GeC (Cm, No. 8) by PBE -> closest interatomic contact involving germanium 1.962 Å
GeO₂ (C2/c, No. 15) by PBEsol -> closest interatomic contact involving germanium 1.722 Å